{"compound": "Th5NiN4", "space_group": "R3m, no. 160", "method": "DFT (r2SCAN)", "magnetic moment [μ_B/atom]": 0.00}